Crystal, Symmetry, System, Method, Remark, Result
TaAu3SeTe3, R3m, -, MACE-MPA-0 (machine-learned potential), -, mean atomic volume 30.3 Å³/atom
TaV3Pt4, I4/mmm, -, r2SCAN, -, E_form -0.63 eV per atom
In2Ga2AlAs5, Imm2, -, LDA, -, calculated minimum direct band gap 0.264 eV
SnTi4CdC2, P-6m2, -, r2SCAN, -, ρ_calc 6.220 g/cc; mean nearest-neighbor separation 2.342 Å; unit cell dimension a 3.129 Å; cell length c 14.07 Å; ⟨d⟩ from the Cd site to its 12 NNs 3.090 Å
digallium pentatelluride, I4/m, "(001) biaxial strain, ε = -2.4%", PBEsol, without LO-TO splitting, highest optical phonon frequency at Γ 232 cm^-1
ordered Mg0.5Zn0.5S, Pmc21, -, LDA, -, mean atomic volume 20.5 Å³/atom
TaLuS4, C2/c, +1.5% [001] uniaxial strain, PBEsol, -, strain energy 1.828 meV atom⁻¹; axial stress under uniaxial loading (tensile positive) 1.936 GPa
Y2BiSbTe6, Pm, -, r2SCAN, without LO-TO splitting, highest optical phonon frequency at Γ 163 cm^-1
Be3ZnSeTe3, Pm, -1% biaxial strain in the (100) plane, GFN1-xTB (tight binding), -, lowest zone-center optical phonon frequency (negative if imaginary) 62.33 cm^-1
ZnMg3Cd2S6, P1, -, r2SCAN, -, static dielectric constant κ 7.5
RuHfP, P-62m, -, PBEsol, "doubtful: the average over energy may be far from the value at the Fermi level itself, and can even change the other way", DOS within ~0.2 eV of EF 0.601 states/eV per atom
InNbO4, P2/c, +4.5% shear strain between [100] and [010], PET-MAD-S 1.6 (machine-learned potential), -, lowest zone-center optical phonon frequency (negative if imaginary) 113.3 cm^-1